formula & space group & case & theory & density of states within about 0.2 eV of the Fermi level [states/eV per atom] & mean Fermi velocity [10⁵ m/s] & energy relative to the unstrained cell [meV/atom] & uniaxial stress, positive in tension [GPa] \\
\hline
Sc2S & P-3m1 & +3.6% uniaxial strain along [1-100] & WC & 1.067 & 2.162 & 8.790 & 3.785 \\